Simulation summary

We ran PBEsol ΔSCF on r²SCAN+rVV10 geometries on a surface W atom (bonded to 10 W, and to Mo and Cl of the adsorbate; 0.1 Å above the adsorbate-free surface's top heavy atom; one of 4 alike) beside the adsorbed product of the step MoCl4* → MoCl3* + Cl* (earlier: MoCl5 dissociates at its bond to Cl) on clean W(110) (surface concentration Γ = 0.88 nm⁻²) (remark: its lab check passed, but had no case like this; the product may have lower forms) and found that its W 4f7/2 core-level binding energy (CLBE, Fermi-level reference, aligned to one measured peak) is 31.34 eV and its W 4f7/2 CLS relative to the substrate component is -0.05 eV.